Calculated properties

- trigonal GeSeTe [P3m1]: rev-vdW-DF2 heat of formation 0.0 eV per atom
- V8Mo3 [C2/m]: r²SCAN heat of formation -0.1 eV per atom
- Ga6N5P [R3]: vdW-DF-cx (remark: doubtful: it includes the strain energy of another functional's geometry) heat of formation -0.5 eV per atom
- monoclinic C₆CrNb₂V₃W₂ [Pm]: MACE-MPA-0 (machine-learned potential) heat of formation -0.3 eV per atom
- monoclinic Al₅Co₂Ni₃ [C2/m]: MACE-MPA-0 (machine-learned potential) heat of formation -0.6 eV per atom
- Cu3Ti-type Cu₃Sn: PBEsol heat of formation 0.0 eV per atom; vs experiment: formation enthalpy = -32.8 kJ/mol, or -0.085 eV/atom (orthorhombic Cu3Ti type)
- trigonal ScSiTe₃ [P3̄1m], 2D sheet, 1 layer thick: PET-OMat-S+D3(BJ) (machine-learned potential) heat of formation -0.6 eV per atom
- tetragonal CaCu₄P₂ [P4₂/mnm]: PBEsol heat of formation -0.5 eV per atom